DFT-r2SCAN gives BaMoO3 (R-3m) a density of 6.80 g/cm^3, a signed distance to the hull of all other phases (positive above) of 27 meV/atom, an atomisation energy per atom of 5.85 eV atom⁻¹ and an electronic DOS g(EF) of 0.21 per eV per atom. Experimentally, BaMoO3 (cubic perovskite, Pm-3m) has a density of 7.08 g/cm³ (theoretical density).

r²SCAN+rVV10 predicts that triclinic NbVO4F2 (P-1) has a density of 4.27 g/cm^3, a signed distance to the hull of all other phases (positive above) of 51 meV/atom and an atomisation energy per atom of 5.96 eV atom⁻¹.

r²SCAN+rVV10 gives monoclinic RhZrSbSe5 (Pm) a density of 6.48 g/cm^3, a signed distance to the hull of all other phases (positive above) of 51 meV/atom, an atomisation energy per atom of 4.35 eV atom⁻¹ and an electronic DOS g(EF) of 0.18 per eV per atom.

DFT-r2SCAN predicts that ScGa2N3 (Pnma) has a density of 5.39 g/cm^3, a signed distance to the hull of all other phases (positive above) of 260 meV/atom and an atomisation energy per atom of 4.91 eV atom⁻¹.

r²SCAN+U gives YW2O6 (C2/m) a density of 7.59 g/cm^3, a signed distance to the hull of all other phases (positive above) of 143 meV/atom and an electronic DOS g(EF) of 0.13 per eV per atom.

DFT-r2SCAN gives orthorhombic cerium rhenium ruthenium boride CeReRuB6 (Imm2) a density of 9.00 g/cm^3, a signed distance to the hull of all other phases (positive above) of 78 meV/atom, an atomisation energy per atom of 6.60 eV atom⁻¹ and an electronic DOS g(EF) of 0.43 per eV per atom.

DFT-r2SCAN predicts that orthorhombic vanadium cobalt silicide VCoSi (Pnma) has a density of 6.41 g/cm^3, a signed distance to the hull of all other phases (positive above) of -32 meV/atom and an atomisation energy per atom of 5.24 eV atom⁻¹.

r²SCAN+rVV10 predicts that MgBeTe2 (P3m1) has a density of 4.72 g/cm^3, a signed distance to the hull of all other phases (positive above) of 156 meV/atom and an atomisation energy per atom of 3.27 eV atom⁻¹.

r²SCAN+rVV10 predicts that trigonal Cs3Er2Br3Cl6 (P-3m1) has a density of 4.25 g/cm^3 and a signed distance to the hull of all other phases (positive above) of 30 meV/atom.

DFT-r2SCAN predicts that orthorhombic intermetallic TiCr2Ir3 (Cmcm) has a density of 14.34 g/cm^3, an atomisation energy per atom of 6.00 eV atom⁻¹ and an electronic DOS g(EF) of 0.702 per eV per atom.

BEEF-vdW predicts that TiMo2N4 (Pnnm) has a density of 6.60 g/cm^3, a signed distance to the hull of all other phases (positive above) of -64 meV/atom and an electronic DOS g(EF) of 0.05 per eV per atom.

r²SCAN+rVV10 predicts that LaYTiO5 (P21/c) has a density of 6.14 g/cm^3, a signed distance to the hull of all other phases (positive above) of 15 meV/atom and an atomisation energy per atom of 7.22 eV atom⁻¹.

r²SCAN+rVV10 gives monoclinic intermetallic SrPbSn (P2/m) a density of 6.85 g/cm^3, a signed distance to the hull of all other phases (positive above) of 42 meV/atom, an atomisation energy per atom of 3.39 eV atom⁻¹ and an electronic DOS g(EF) of 0.07 per eV per atom.

r²SCAN+rVV10 gives orthorhombic manganese zirconium sulfide Mn3ZrS5 (Cmcm) a density of 4.25 g/cm^3, a signed distance to the hull of all other phases (positive above) of 40 meV/atom and an atomisation energy per atom of 4.82 eV atom⁻¹.

r²SCAN+rVV10 gives Cu7Se4 (P-3m1) (no spin) a density of 6.90 g/cm^3, an atomisation energy per atom of 3.76 eV atom⁻¹ and an electronic DOS g(EF) of 0.388 per eV per atom.

DFT-r2SCAN gives orthorhombic rhodium boride Rh3B2 (Pmn2_1) (non-spin-polarized) a density of 9.67 g/cm^3, an atomisation energy per atom of 5.98 eV atom⁻¹ and an electronic DOS g(EF) of 0.635 per eV per atom.

r²SCAN+rVV10 predicts that NiBi3 (Pnma) has a density of 10.90 g/cm^3, an atomisation energy per atom of 3.13 eV atom⁻¹ and an electronic DOS g(EF) of 0.46 per eV per atom. As measured, NiBi3 (Pnma) has a density of 10.9 g/cm³ (single crystal, X-ray density, X-ray diffraction).

DFT-r2SCAN predicts that FrWCl7 (P1) has a density of 3.56 g/cm^3 and a signed distance to the hull of all other phases (positive above) of 47 meV/atom.

optB86b-vdW predicts that HP-bismuth oxide has a density of 9.88 g/cm^3 and a signed distance to the hull of all other phases (positive above) of 30 meV/atom. In the lab, Bi2O3 (bismite, P21/c) shows a density of 9.37 g/cm³.

r²SCAN+rVV10 predicts that hexagonal niobium vanadium selenide NbVSe4 (P6_3/mmc) has a density of 5.95 g/cm^3, a signed distance to the hull of all other phases (positive above) of 22 meV/atom, an atomisation energy per atom of 4.65 eV atom⁻¹ and an electronic DOS g(EF) of 0.56 per eV per atom.

DFT-r2SCAN predicts that G-phase Ti6Co16Si7 has a density of 6.97 g/cm^3, a signed distance to the hull of all other phases (positive above) of 69 meV/atom, an atomisation energy per atom of 5.24 eV atom⁻¹ and an electronic DOS g(EF) of 0.51 per eV per atom.

DFT-r2SCAN gives tetragonal ruthenium tungsten oxide Ru2WO6 (P-42_1m) (non-spin-polarized) a density of 8.31 g/cm^3, an atomisation energy per atom of 5.75 eV atom⁻¹ and an electronic DOS g(EF) of 0.401 per eV per atom.

rev-vdW-DF2 predicts that PdSiS3 (Cmmm) has a density of 3.67 g/cm^3 and a signed distance to the hull of all other phases (positive above) of 16 meV/atom.

DFT-r2SCAN gives tetragonal intermetallic TcAg2Zn (P4/nmm) (non-spin-polarized) a density of 10.03 g/cm^3, an atomisation energy per atom of 3.40 eV atom⁻¹ and an electronic DOS g(EF) of 0.358 per eV per atom.

DFT-r2SCAN gives monoclinic gold gallium hafnium oxide AuGaHfO3 (P2_1/c) a density of 10.56 g/cm^3, a signed distance to the hull of all other phases (positive above) of 133 meV/atom, an atomisation energy per atom of 5.90 eV atom⁻¹ and an electronic DOS g(EF) of 0.11 per eV per atom.

DFT-r2SCAN gives tetragonal intermetallic MnCo3Ga4 (I4/mmm) a density of 8.62 g/cm^3, a signed distance to the hull of all other phases (positive above) of 95 meV/atom, an atomisation energy per atom of 3.72 eV atom⁻¹ and an electronic DOS g(EF) of 0.35 per eV per atom.

r²SCAN+rVV10 gives monoclinic molybdenum tin arsenide MoSn3As6 (P2_1) a density of 6.88 g/cm^3, a signed distance to the hull of all other phases (positive above) of 68 meV/atom, an atomisation energy per atom of 3.56 eV atom⁻¹ and an electronic DOS g(EF) of 0.29 per eV per atom.

DFT-r2SCAN gives monoclinic praseodymium zinc tungsten nitride PrZn3WN5 (P2_1) a density of 6.54 g/cm^3 and a signed distance to the hull of all other phases (positive above) of 118 meV/atom.

r²SCAN+U+rVV10 gives Y2CoSnO6 (R-3m) a density of 5.51 g/cm^3 and a signed distance to the hull of all other phases (positive above) of 272 meV/atom.

DFT-r2SCAN predicts that hexagonal tungsten telluride WTe (P6_3/m) has a density of 8.91 g/cm^3, an atomisation energy per atom of 5.19 eV atom⁻¹ and an electronic DOS g(EF) of 0.579 per eV per atom.

DFT-r2SCAN predicts that monoclinic niobium germanide Nb3Ge5 (C2) has a density of 8.17 g/cm^3, a signed distance to the hull of all other phases (positive above) of 50 meV/atom, an atomisation energy per atom of 5.15 eV atom⁻¹ and an electronic DOS g(EF) of 0.47 per eV per atom.

DFT-r2SCAN predicts that Mn2FeNi9 (P-3m1) has a density of 8.69 g/cm^3, a signed distance to the hull of all other phases (positive above) of -2 meV/atom, an atomisation energy per atom of 4.61 eV atom⁻¹ and an electronic DOS g(EF) of 0.41 per eV per atom.